{"formula": "tetragonal ZrTi3Cu4", "sg": "No. 99", "case": "at the lattice parameters of ZrTi3Au4", "xc": "DFT (PBEsol)", "phonon-limited basal-plane resistivity at 300 K [μΩ cm]": 33.95, "phonon-limited electrical resistivity ρ_c at 300 K [μΩ cm]": 46.92, "electron MFP at 300 K [nm]": 3.942}
{"formula": "tetragonal Sr2Ir2GaSn", "sg": "No. 99", "xc": "r2SCAN meta-GGA", "phonon-limited basal-plane resistivity at 300 K [μΩ cm]": 54.43, "phonon-limited electrical resistivity ρ_c at 300 K [μΩ cm]": 56.29, "electron-phonon coupling constant λ": 0.366, "electron MFP at 300 K [nm]": 4.788}